compound  case  method  remark  transition-state destabilisation relative to the clean surface, both energies referenced to the gas (positive = less stable) [eV]
reaction CH3OH* → CH3* + OH* on Ru(0001) precovered with 1.3 cod per nm²  1.59 nm² cell, cod: 1,5-cyclooctadiene  rev-vdW-DF2  this method missed its lab check on clean surfaces' barriers; the clean surface's cell may differ in width  0.03